First-principles data

At the r2SCAN level, Al-for-Si substitution at the (011) twin boundary of C54-TiSi₂ (0.88 solute atoms per nm², with a the shortest axis and c the longest) (remark: the solute's site lies off the boundary plane) shows a shortest Al-Si distance of 2.51 Å, a shortest Al-Ti distance of 2.63 Å, a Bader charge of the Al solute of 1.07 e and an expansion normal to the boundary, relative to the clean one of 0.02 Å.